Calculated properties

[r2SCAN+U] orthorhombic Mo₄O₁₁ (Pmc2₁): abs(P(EF)) = 5 %